Computed values

hybrid DFT (HSE06) gives substitutional cadmium on the gallium site (Cd_Ga) in wurtzite GaN (charge 0, spin 1/2, about Cs symmetry, nucleus: Ga with 4 N at 1.94 to 1.95 Å, 1.95 Å from the atom with the most spin) (remark: the isotropic part lacks core polarization) a principal ⁶⁹Ga hyperfine value (smallest in size) of -82.7 MHz, a principal ⁶⁹Ga hyperfine value (middle in size) of -87.1 MHz and a principal ⁶⁹Ga hyperfine value (largest in size) of -88.6 MHz.